Tin incorporated on the hafnium sublattice in m-HfO2 (charge -1, spin 1/2, about C1 symmetry, nucleus: O with 3 Hf at 2.11 to 2.18 Å, 2.51 Å from the atom with the most spin) was studied in r2SCAN on HSE06 geometries (remark: this charge is never the stable one; in a test radical the isotropic part was over 25% off the all-electron value), where its Fermi contact hyperfine coupling a_iso of ¹⁷O equals -37.3 MHz and its A_dip(¹⁷O) (A∥ = A_iso + 2A_dip) equals -6.27 MHz.